DFT results

At the r²SCAN + harmonic transition-state theory level, an O dangling bond with one Si backbond near the interface of SiO2 on Si0.75Ge0.25(110) pseudomorphic to Si (5.7 Å into the amorphous SiO2 from interface 1, total charge 0, reaction: O-H + H′2 → O-H′ + HH′) (remark: one path at one site in one model; only H's modes are counted; no tunnelling; the same calculation in HSE06 missed its lab check) shows a factor by which the forward reaction is faster with hydrogen than with deuterium at 125 °C of 2.9, a factor by which the forward reaction is faster with hydrogen than with deuterium at 400 °C of 2.5, a ratio of reverse rate constants for H and D, kr(H)/kr(D), at 125 °C of 2.9 and a ratio of reverse rate constants for H and D, kr(H)/kr(D), at 400 °C of 2.5. According to r²SCAN + harmonic transition-state theory, a regular silicon–nitrogen bond near the interface of nitrided SiO2 on silicon(110) (0.2 Å into the amorphous SiO2 from interface 1, total charge 0, reaction: Si-N + H2 → Si-H + H-N) (remark: one path at one site in one model; may include a change elsewhere in the stack; only H's modes are counted; no tunnelling; not checked against measurements) has a factor by which the forward reaction is faster with hydrogen than with deuterium at 125 °C of 2.0, a factor by which the forward reaction is faster with hydrogen than with deuterium at 400 °C of 2.0, a ratio of reverse rate constants for H and D, kr(H)/kr(D), at 125 °C of 3.5 and a ratio of reverse rate constants for H and D, kr(H)/kr(D), at 400 °C of 2.4.